DFT results

At the rev-vdW-DF2 level, HoSI (space group Pmmn, No. 59) shows a net magnetic moment of 1.3 μB per atom.

At the SCAN+rVV10 level, Cr$_{2}$NbTe$_{6}$ (space group P-31m, No. 162) (remark: not the ground state) shows a net magnetic moment of 0.6 μB per atom.

According to BLYP, RuCo$_{4}$Ni$_{3}$ (space group Pmm2, No. 25) has a net magnetic moment of 0.9 μB per atom.

According to LAK, RuPd$_{3}$Co$_{2}$Si$_{3}$ (space group Amm2, No. 38) has a net magnetic moment of 0.4 μB per atom.

According to r²SCAN, TaTiMn$_{4}$B$_{2}$ (space group Amm2, No. 38) (+0.8% [100] uniaxial strain) (remark: doubtful) has a net magnetic moment of 1.1 μB per atom.

At the WC level, Co$_{4}$Pd$_{5}$PtNi$_{2}$ (space group P1, No. 1) (P1 ordering, 40% unlike pairs) shows a net magnetic moment of 0.9 μB per atom.

According to PBEsol+SOC, Ba$_{2}$UCrO$_{6}$ (space group Fm-3m, No. 225) has a net magnetic moment of 0.4 μB per atom.

According to PBEsol+SOC, KU2Te6 (space group Immm) (+0.75% uniaxial strain along [001]) has a net magnetic moment of 0.3 μB per atom.

At the PBEsol+SOC level, MnCoGe (space group I4mm, No. 107) shows a net magnetic moment of 1.0 μB per atom. Experimentally, MnCoGe (TiNiSi type, Pnma) has a saturation moment per atom of 1.38 μB (approximate).

According to HSEsol, VTiMoS$_{6}$ (space group P3m1, No. 156) (keeping the WTiMoS$_{6}$ lattice) has a net magnetic moment of 0.1 μB per atom.

According to GGA-PBEsol, RbCuMnTe$_{2}$ (space group I-4m2, No. 119) has a net magnetic moment of 1.0 μB per atom.

At the HSE level, Gd$_{2}$MoO$_{2}$ (space group I4/mmm, No. 139) (+2% [001] uniaxial strain) shows a net magnetic moment of 3.6 μB per atom.

At the rev-vdW-DF2 level, Cr$_{2}$Te$_{2}$BrI (space group Pmm2, No. 25) (FM) shows a net magnetic moment of 1.0 μB per atom.

According to HSE, Cr$_{2}$TaNbC$_{4}$ (space group Imma, No. 74) (Imma ordering, 46% unlike pairs) has a net magnetic moment of 0.6 μB per atom.

At the optB88-vdW+U level, Mg$_{2}$LaSmCu$_{4}$ (space group P-6m2, No. 187) (-0.5% [0001] uniaxial strain) shows a net magnetic moment of 0.8 μB per atom.

At the HSE level, HfTiCoIn (space group P4mm) (remark: doubtful) shows a net magnetic moment of 0.1 μB per atom.